We ran DFT (r2SCAN) on Sc2Cr4Si5(1 0 1) surface [Ibam] (Si termination above Sc) and found that its surface energy per unit area is 1.68 J m⁻².